First-principles data

Within HSE06 with spin–orbit coupling, orthorhombic MgSrBaAsP (space group Cmc2₁) is found to have a undoped Seebeck coefficient (c, 900 K) of 2 μV/K. cubic Rh₄Pd₃CaO₁₂ (space group Im3̄) was studied in DFT-r2SCAN, where its spin wave stiffness equals 419 meV Å² and its exchange stiffness equals 1.7 pJ/m. Within DFT-r2SCAN, orthorhombic IrNb₁₄Ti (space group Cmmm) is found to have a quadrupole coupling size (Ir) of 46.6 MHz and a highest NQR line (Ir) of 23.7 MHz. Tl2Fe2Cl7 (space group Cm) was studied in DFT-HSE06, where its sizes of the largest moments within atomic spheres (Fe) equals 3.93 μB and its sizes of the largest moments within atomic spheres (Cl) equals 0.15 μB. Within r²SCAN with spin–orbit coupling, orthorhombic CrScZnS₄ (space group Imma) is found to have a magnetic anisotropy constant of 0.026 MJ/m³ and a magnetic anisotropy energy of 0.022 meV per magnetic atom. monoclinic Zn₃Te₂Se (space group Cc) was studied in r²SCAN+rVV10, where its rms displacement at 298 K (Se, a) equals 0.100 Å, its rms displacement at 298 K (Se, b) equals 0.099 Å and its rms displacement at 298 K (Se, c) equals 0.099 Å. Pt₂Si (100) on a CuS (0001) substrate was studied in r²SCAN+rVV10, where its work of separation equals 1.33 J/m², its shortest distance across equals 2.37 Å and its contact potential equals -0.37 eV. Hole-type charge carriers in monoclinic BS₂ (boron disulfide) (space group P2₁/c) was studied in r²SCAN with spin–orbit coupling, where its highest power factor over relaxation time (600 K) equals 23 ×10¹⁰ W/(m K² s) and its highest power factor over relaxation time (900 K) equals 27 ×10¹⁰ W/(m K² s). Within DFT-r2SCAN, tetragonal CrTi₂Ge₂ (space group P4/mbm) is found to have a Curie temperature of 512 K, a mean field temperature of 680 K, a Curie Weiss temperature of 680 K and a magnon bandwidth of 239 meV. Within r²SCAN with spin–orbit coupling, NaMgSb (space group P4/nmm) is found to have a undoped Seebeck coefficient with scattering by density of states (600 K) of 10 μV/K. Within r²SCAN with spin–orbit coupling, FeCo8 (space group I4/mmm) is found to have an orbital moments (spins along c, Fe) of 0.060 μB and an orbital moments (spins along a, Fe) of 0.058 μB. Interstitial Ba in BaTiO3 (space group Amm2) was studied in r²SCAN with HSE06 band edges (remark: By its imaginary polar vibration the perfect crystal would distort at 0 K, and these numbers are for the undistorted form), where its transition level below conduction band (+2/+1) equals 0.25 eV.